Calculated properties

Task: estimate the DFT (LDA) result for Hg3In3As2PSe3 (space group Cm).
Answer: excess enthalpy over a mechanical mixture of R3m HgInAsSe and R3m HgInPSe -0.332 meV atom⁻¹